Simulation summary

PBEsol on HSE06 geometries predicts that a C substitutional on N paired with a C substitutional on N in AlN (charge +1, spin 1/2, about Cs symmetry, nucleus: Al with 4 N at 1.88 to 1.90 Å, 4.92 Å from the atom with the most spin, mean of 2 alike) (remark: this charge is never the stable one; the isotropic part lacks core polarization) has an a_iso(²⁷Al) of 5.72 MHz and an axial part b of the aluminum-27 hyperfine interaction (A∥ = A_iso + 2b) of 0.80 MHz. HSE06 gives Mg on Al's site next to Zn on Al's site in alpha-Al2O3 (R-3c) (charge 0, spin 1, about C1 symmetry, nucleus: Al with 6 O at 1.83 to 2.01 Å, 1.84 Å from the atom with the most spin) (remark: the isotropic part lacks core polarization) an a_iso(²⁷Al) of -12.8 MHz and an axial part b of the aluminum-27 hyperfine interaction (A∥ = A_iso + 2b) of 0.67 MHz.